Task: estimate the GGA-PBEsol result for molybdenum-on-silicon-site plus silicon monovacancy pair in cubic Mo3Si (space group Pm-3n, No. 223) (remark: the same calculation in r2SCAN missed its lab check on diffusion in compounds).
Answer: effective formation energy (stoichiometric crystal at 300 °C) 4.83 eV

Task: estimate the GGA-PBEsol result for hafnium-on-silicon-site plus silicon monovacancy pair in orthorhombic HfSi (space group Pnma, No. 62) (remark: the same calculation in r2SCAN missed its lab check on diffusion in compounds).
Answer: effective formation energy (stoichiometric crystal at 300 °C) 6.08 eV

Q: What does r²SCAN give for the Si adatom on Si-terminated MnP-type IrSi(011) (ideal cut, lowest-energy termination) (remark: not checked against measurements; the perfect crystal would probably distort at 0 K; the crystal distorts easily, so it may depend on the cell; may not be converged with the cell's size)?
A: The effective formation energy (against the bulk, stoichiometric crystal at 300 °C) is 0.85 eV.

Q: What does GGA-PBEsol give for the Al vacancy on the Al-terminated (001) surface of D0_22 Al3Ti (ideal cut, lowest-energy termination) (remark: not checked against measurements)?
A: The effective formation energy (against the bulk, stoichiometric crystal at 300 °C) is 0.72 eV.

Task: estimate the r²SCAN result for an adatom of copper on the C2/m-phase CuAl(20-1) surface terminated by both Al and Cu atoms (ideal cut, cell with β = 125°) (remark: not checked against measurements; a lower form of the defect may exist; another, rearranged cut of this plane is lower; this ideal face wouldn't be stable in equilibrium).
Answer: effective formation energy (against the bulk, stoichiometric crystal at 300 °C) 0.19 eV

Task: estimate the RPBE result for a missing Zr atom (v_Zr) in orthorhombic ZrSi (space group Cmcm, No. 63) (remark: the same calculation in r2SCAN missed its lab check on diffusion in compounds).
Answer: effective formation energy (stoichiometric crystal at 300 °C) 2.10 eV

Task: estimate the RPBE result for the Si vacancy at the Ca-terminated CaSi(110) surface (CrB structure) (ideal cut, lowest-energy termination) (remark: not checked against measurements; its lowest form is Ca vacancy plus Ca on Si's site; uses lower magnetic states in which it wasn't relaxed; this ideal face wouldn't be stable in equilibrium).
Answer: effective formation energy (against the bulk, stoichiometric crystal at 300 °C) 0.25 eV

Task: estimate the r²SCAN result for interstitial Al (Al_i) in cubic YAl2 (space group Fd-3m, No. 227) (remark: not checked against measurements).
Answer: effective formation energy (stoichiometric crystal at 300 °C) 3.86 eV

Task: estimate the GGA-PBEsol result for the Al adatom on La-terminated C15 Al2La(331) (ideal cut, lowest-energy termination) (remark: not checked against measurements; this ideal face wouldn't be stable in equilibrium).
Answer: effective formation energy (against the bulk, stoichiometric crystal at 300 °C) -0.20 eV

Task: estimate the RPBE result for the Al vacancy on Al-terminated Cmmm Al2Ti(110) (ideal cut, lowest-energy termination, with the a axis shorter than b) (remark: not checked against measurements; uses lower magnetic states in which it wasn't relaxed; this ideal face wouldn't be stable in equilibrium).
Answer: effective formation energy (against the bulk, stoichiometric crystal at 300 °C) 0.16 eV

Q: What does RPBE give for Al vacancy in Os2Al3 (space group I4/mmm) (remark: the same calculation in r2SCAN missed its lab check on diffusion in compounds; uses lower magnetic states in which it wasn't relaxed)?
A: The effective formation energy (stoichiometric crystal at 300 °C) is 2.18 eV.

Q: What does GGA-PBEsol give for the Zr vacancy on Al/Zr-terminated L12 Zr3Al(100) (top atoms shifted to the lowest form found in the cut's own cell) (remark: not checked against measurements)?
A: The effective formation energy (against the bulk, stoichiometric crystal at 300 °C) is 1.46 eV.

Task: estimate the r²SCAN result for silicon-on-niobium-site plus niobium monovacancy pair in hexagonal NbSi2 (space group P6222, No. 180) (remark: this method missed its lab check on diffusion in compounds).
Answer: effective formation energy (stoichiometric crystal at 300 °C) 5.39 eV

Task: estimate the r²SCAN result for V_Pt–V_Al complex in cubic Al2Pt (space group Fm-3m, No. 225) (remark: this method missed its lab check on diffusion in compounds).
Answer: effective formation energy (stoichiometric crystal at 300 °C) 3.49 eV

Q: What does RPBE give for the rhodium adatom on the mixed aluminum–rhodium termination of CsCl-type RhAl(110) (ideal cut) (remark: not checked against measurements; uses lower magnetic states in which it wasn't relaxed)?
A: The effective formation energy (against the bulk, stoichiometric crystal at 300 °C) is 1.73 eV.

Task: estimate the RPBE result for the Si adatom on Si-terminated W5Si3-type W5Si3(101) (top atoms shifted to the lowest form found in the cut's own cell) (remark: not checked against measurements; a lower form of the defect may exist; uses lower magnetic states in which it wasn't relaxed).
Answer: effective formation energy (against the bulk, stoichiometric crystal at 300 °C) 0.33 eV

Task: estimate the r²SCAN result for Si on Ru's site paired with one Ru vacancy in Ru2Si (space group Pnma) (remark: this method missed its lab check on diffusion in compounds).
Answer: effective formation energy (stoichiometric crystal at 300 °C) 2.22 eV

Task: estimate the GGA-PBEsol result for Al vacancy in HfAl (space group Cmcm) (remark: the same calculation in r2SCAN missed its lab check on diffusion in compounds).
Answer: effective formation energy (stoichiometric crystal at 300 °C) 2.23 eV

Task: estimate the GGA-PBEsol result for V_Os–V_Al complex in cubic AlOs (space group Pm-3m, No. 221) (remark: the same calculation in r2SCAN missed its lab check on diffusion in compounds; its lowest form is 2 × Os vacancy plus Os on Al's site).
Answer: effective formation energy (stoichiometric crystal at 300 °C) 3.28 eV

Q: What does GGA-PBEsol give for the Ni vacancy on Al/Ni-terminated CsCl-type NiAl(211) (ideal cut) (remark: not checked against measurements)?
A: The effective formation energy (against the bulk, stoichiometric crystal at 300 °C) is 0.17 eV.

Q: What does RPBE give for copper-on-aluminum-site plus aluminum monovacancy pair in tetragonal Al2Cu (space group I4/mcm, No. 140) (remark: the same calculation in r2SCAN missed its lab check on diffusion in compounds)?
A: The effective formation energy (stoichiometric crystal at 300 °C) is 1.63 eV.

Q: What does RPBE give for the Si vacancy on Si-terminated C54 TiSi2(111) (ideal cut, with a the shortest axis and c the longest) (remark: not checked against measurements; another, rearranged cut of this plane is lower)?
A: The effective formation energy (against the bulk, stoichiometric crystal at 300 °C) is 0.49 eV.

Q: What does RPBE give for the Ta vacancy on Si-terminated CuAl2-type Ta2Si(211) (top atoms shifted to the lowest form found in the cut's own cell) (remark: not checked against measurements; a lower form of the defect may exist; uses lower magnetic states in which it wasn't relaxed; this form of the face wouldn't be stable in equilibrium)?
A: The effective formation energy (against the bulk, stoichiometric crystal at 300 °C) is 1.26 eV.

Q: What does r²SCAN give for the Al vacancy on Li-terminated L12 Al3Li(100) (top atoms shifted to the lowest form found in the cut's own cell) (remark: not checked against measurements; this form of the face wouldn't be stable in equilibrium)?
A: The effective formation energy (against the bulk, stoichiometric crystal at 300 °C) is -0.11 eV.

Q: What does RPBE give for Al on Lu's site paired with one Lu vacancy in Al2Lu (space group Fd-3m) (remark: the same calculation in r2SCAN missed its lab check on diffusion in compounds)?
A: The effective formation energy (stoichiometric crystal at 300 °C) is 3.24 eV.

Q: What does GGA-PBEsol give for a missing Y atom (v_Y) in hexagonal YAl3 (space group P63/mmc, No. 194) (remark: the same calculation in r2SCAN missed its lab check on diffusion in compounds)?
A: The effective formation energy (stoichiometric crystal at 300 °C) is 1.90 eV.

Q: What does r²SCAN give for the Ni adatom on Al-terminated D513 Ni2Al3(10-10) (ideal cut, lowest-energy termination) (remark: not checked against measurements; a lower form of the defect may exist; uses lower magnetic states in which it wasn't relaxed)?
A: The effective formation energy (against the bulk, stoichiometric crystal at 300 °C) is 1.10 eV.

Q: What does GGA-PBEsol give for the Ni adatom on Si-terminated fluorite NiSi2(311) (ideal cut, lowest-energy termination) (remark: not checked against measurements; its lowest form is Ni on Si's site plus Si adatom; which defect holds an off-stoichiometry is unsure; a lower form of the defect may exist; this ideal face wouldn't be stable in equilibrium)?
A: The effective formation energy (against the bulk, stoichiometric crystal at 300 °C) is 0.67 eV.

Q: What does r²SCAN give for the Mo vacancy on Al/Mo-terminated A15 Mo3Al(100) (ideal cut, lowest-energy termination) (remark: not checked against measurements; may include the magnetism of the slab's underside; uses lower magnetic states in which it wasn't relaxed; this ideal face wouldn't be stable in equilibrium)?
A: The effective formation energy (against the bulk, stoichiometric crystal at 300 °C) is 1.05 eV.

Task: estimate the RPBE result for Al on Ca's site paired with one Ca vacancy in Al4Ca (space group I4/mmm) (remark: the same calculation in r2SCAN missed its lab check on diffusion in compounds).
Answer: effective formation energy (stoichiometric crystal at 300 °C) 1.11 eV

Q: What does GGA-PBEsol give for a vacant Sc site on the Al–Sc-terminated (211) surface of Al3Sc in the cubic L12 phase (ideal cut, lowest-energy termination) (remark: not checked against measurements)?
A: The effective formation energy (against the bulk, stoichiometric crystal at 300 °C) is 0.57 eV.

Q: What does GGA-PBEsol give for interstitial Ti (Ti_i) in hexagonal Ti5Si3 (space group P63/mcm, No. 193) (remark: not checked against measurements; its lowest form is Ti on Si's site plus Si interstitial)?
A: The effective formation energy (stoichiometric crystal at 300 °C) is 2.45 eV and the binding energy (positive if they attract) (Ti on Si's site and Si interstitial) is 0.44 eV.